With DD-PBE0 on HSE06 geometries, we obtain for S on Ge's site next to interstitial O in diamond-cubic Ge (Fd-3m) (at the measured lattice, charge +1, spin 1/2, about C1 symmetry, nucleus: Ge with 4 Ge at 2.44 to 2.45 Å, 3.94 Å from the atom with the most spin) a site spin magnetisation (Voronoi-cell integration) of 0.028 electrons.